Computed values

At the r2SCAN+rVV10//rev-vdW-DF2 level, the reaction Co(EtCp)2(g) + 5 CH3CH(CH3)OH(g) → Co(s) + 5 CH3C(CH3)O(g) + 7 C2H4(g) (remark: this method missed its lab check, putting depositions too far uphill) shows a ΔE_elec of reaction of 6.29 eV, a thermodynamic driving force as ΔG of reaction at 200 °C, each gas at 1 bar of 0.43 eV, a thermodynamic driving force as ΔG of reaction at 300 °C, each gas at 1 bar of -0.64 eV and a thermodynamic driving force as ΔG of reaction at 400 °C, each gas at 1 bar of -1.70 eV.